Simulation summary

At the r²SCAN+rVV10 level, the W₂C(010) [Pbcn]/ThIr₅(0001) [P6/mmm] interface, coincidence cell 2 shows a work of separation per unit area of 5.57 J m-2, a shortest film–substrate distance of 2.03 Å and an interfacial contact potential of -0.692 eV.

According to r²SCAN+rVV10, the Sr₂Si(100) [Pnma]/InSe(0001) [P6̄m2] interface has a work of separation per unit area of 0.535 J m-2, a shortest film–substrate distance of 3.11 Å and an interfacial dipole of -2.00 eV.

According to r²SCAN+rVV10, the MgCu₂(100) [Fd3̄m]/BaO(100) [Fm3̄m] interface (remark: this method failed a lab check: work of separation) has a work of separation per unit area of 0.930 J m-2.

According to r²SCAN+rVV10, the NaBr(100) [Fm3̄m]/ZnSe₂(100) [Pa3̄] interface has a work of separation per unit area of 0.214 J m-2, a shortest film–substrate distance of 3.18 Å and an interfacial dipole of -0.214 eV.

According to r²SCAN+rVV10, the InSbS₃(001) [Pnma]/InGaSb₂(100) [P4̄m2] [zincblende (110)] interface has a work of separation per unit area of 0.213 J m-2, a shortest film–substrate distance of 2.94 Å and an interfacial dipole of 0.278 eV.

At the r²SCAN+rVV10 level, the PbZrO₃(100) [Pbam]/Ag₂SeO₄(011) [Fddd] interface shows a work of separation per unit area of 0.902 J m-2, a shortest film–substrate distance of 2.09 Å and an interfacial dipole of -1.01 eV.

At the r²SCAN+rVV10 level, Pnma ZrGe(001) on P21/m MoTe2(001) shows a work of separation per unit area of 0.833 J m-2, a shortest film–substrate distance of 2.79 Å and an interfacial contact potential of -0.923 eV.

According to r²SCAN+rVV10, the AlInAs₂(100) [P4̄m2] [zincblende (110)]/Sr₃BiN(110) [Pm3̄m] interface has a work of separation per unit area of 0.676 J m-2, a shortest film–substrate distance of 2.87 Å and an interfacial dipole of 2.43 eV.